* CHCHCHC(ads) → CCHCHC(ads) + H(ads) on the Ru(10-11) surface: optB88-vdW//rev-vdW-DF2 (remark: the same calculation in rev-vdW-DF2 missed its lab check) forward barrier E_a,fwd, referenced to the adsorbed reactant 0.47 eV
* reaction CHCHCHC(C)CH* → CHCHCH* + CHCC* on Ni-terminated δ-Ni2Si(100) (axes b < a < c): rev-vdW-DF2 (remark: this method missed its lab check) forward barrier E_a,fwd, referenced to the adsorbed reactant 1.52 eV
* the reaction Ti(N(CH3)2)* → Ti(CH3NCH2)* + H* on Si-terminated C49-TiSi2(021) (axes a < c < b): r2SCAN+rVV10//rev-vdW-DF2 (remark: the same calculation in rev-vdW-DF2 missed its lab check; the barrier may be too low, as DFT didn't follow the whole path) forward barrier E_a,fwd, referenced to the adsorbed reactant 1.05 eV
* the reaction AlH(CH3)2Br* → Al(CH3)2Br* + H* on Al-terminated Al3Ti(110): rev-vdW-DF2 (remark: this method missed its lab check; the top lies below the separated reactants or products) forward barrier E_a,fwd, referenced to the adsorbed reactant 0.06 eV